| Crystal | Symmetry | System | Theory | Remark | Theoretical bandgap energy [eV] |
|---|---|---|---|---|---|
| Cs1 I1 O6 Ti1(11-20) slab | P312 | thickness t = 10.4 Å | DFT-HSE06 | - | 3.93 |
| Cs1 H1 Na1 P1(11-20) slab | P3m1 | thickness t = 5.1 Å | HISS | - | 1.16 |
| intermetallic Co4CuGa5(110) slab | P4/mmm | thickness t = 4.0 Å | DFT-HSE06 | - | 0.00 |
| La1 Mn2 N1 Si1(100) slab | Cmcm | thickness t = 5.7 Å | N12 | not the ground state | 0.00 |
| intermetallic SrLaAgIn | - | (110)-oriented film, thickness of about 8 Å, with substitution of the outermost In by Ga | DFT-HSE06 | - | 0.00 |
| manganese nickel germanide (MnNi4Ge) | C2/m | (100) slab, thickness t = 7.5 Å | HSEsol | - | 0.00 |
| intermetallic MgSc3Ir2(110) slab | P4/mmm | thickness t = 4.4 Å | r2SCAN+SOC | - | 0.00 |
| AuInSn | F-43m | (110) surface, 9.3 Å film | DFT-PBEsol | - | 0.00 |